First-principles data

crystal & symmetry & method & harmonic mean of the directional hole effective masses [m0] & arithmetic mean of the Voigt and Reuss shear moduli [GPa] & Hill Young's modulus E_H [GPa] & stiffness matrix element C11 [GPa] & stiffness matrix element C12 [GPa] \\
\hline
LaYO2Te & I4mm & PBEsol & 0.457 & 35.97 & 93.77 & 172.3 & 43.56 \\